DFT results

| Formula | Space group | Theory | Result | experiment |
|---|---|---|---|---|
| Zn₂AuInTe₄ (zinc gold indium telluride) | #31 | HSE06 | computed minimum direct energy gap 1.05 eV | - |
| Rb4Mg3Hg3Te8 | P-1 | HSE06 | computed minimum direct energy gap 2.32 eV; computed Eg (with SOC) 2.13 eV | - |
| BeCN₂ | #122 | HSE06 | computed minimum direct energy gap 5.81 eV | - |
| Ag₃Sn₂Si₃P₆ | #217 | r2SCANh | computed minimum direct energy gap 0.71 eV; ρ 4.90 g cm⁻³; energy above the convex hull of competing phases -45 meV/atom | - |
| Al₅BO₅ | #143 | r²SCAN | computed minimum direct energy gap 3.04 eV | - |
| Te₂Se₄ | #2 | HSE06 | computed minimum direct energy gap 1.52 eV; computed Eg (with SOC) 1.27 eV | - |
| Ba5Sb3 | P63/mcm | HSE06 | computed minimum direct energy gap 0.55 eV | - |
| Ni₂(SeO₃)ClF | #19 | r²SCAN | computed minimum direct energy gap 2.52 eV | - |
| InMoS₃ (indium molybdenum sulfide) | #149 | HSE06 | computed minimum direct energy gap 1.63 eV | - |
| SiNOF₅ | #1 | HSE06 | computed minimum direct energy gap 4.89 eV | - |
| BaNiO3 | R-3m | HSE06 | computed minimum direct energy gap 1.95 eV; ρ 6.40 g cm⁻³; energy above the convex hull of competing phases 87 meV/atom | - |
| SrLa₂Se₂S₂ | #43 | HSE06 | computed minimum direct energy gap 2.70 eV; ρ 5.41 g cm⁻³; energy above the convex hull of competing phases 18 meV/atom | - |
| Te₈S | #5 | HSE06 | computed minimum direct energy gap 0.89 eV | - |
| Bi₆UO₁₂ (bismuth uranium oxide) | #148 | HSE06 | computed minimum direct energy gap 3.33 eV | - |
| sodium hexafluoroscandate | #206 | HSE06 | computed minimum direct energy gap 8.82 eV; ρ 2.68 g cm⁻³; energy above the convex hull of competing phases -19 meV/atom | Na3ScF6 (β, P21/c): density = 2.87 g/cm³ (X-ray density, X-ray diffraction) |
| ZnCl2 | P-3m1 | HSE06+D3 | computed minimum direct energy gap 5.99 eV; ρ 3.64 g cm⁻³; energy above the convex hull of competing phases 27 meV/atom | ZnCl2 (phase not stated): density = 2.9 g/cm³ (298 K) |
| Ca₂FeTaO₆ (calcium iron tantalum oxide) | #146 | r2SCAN+U+rVV10 | computed minimum direct energy gap 2.91 eV; computed Eg (with SOC) 2.85 eV | - |
| W15Te6Se10S14 | P-6 | HSE06+D3 | computed minimum direct energy gap 0.97 eV; computed Eg (with SOC) 0.80 eV; ρ 9.08 g cm⁻³; energy above the convex hull of competing phases 35 meV/atom | - |
| RhPS | #198 | HSE06 | computed minimum direct energy gap 2.49 eV; computed Eg (with SOC) 2.23 eV | - |
| YSi₃O | #164 | HSE06 | computed minimum direct energy gap 1.58 eV | - |
| LaNb₃O₆ (lanthanum niobium oxide) | #182 | r2SCANh | computed minimum direct energy gap 2.35 eV; computed Eg (with SOC) 2.11 eV; ρ 6.30 g cm⁻³; energy above the convex hull of competing phases 5 meV/atom | - |
| CeCmO₄ | #123 | HSE06 | computed minimum direct energy gap 1.49 eV | - |
| NH₄LiZnBr₄ | #33 | HSE06 | computed minimum direct energy gap 5.28 eV | - |
| KCoIr₂Te₈ (potassium cobalt iridium telluride) | #2 | HSE06 | computed minimum direct energy gap 0.64 eV | - |